Computed values

PW91+SOC gives a sheet of ReMoS4 (both in-plane lattice constants changed by +0.8%) a work function of 4.6 eV.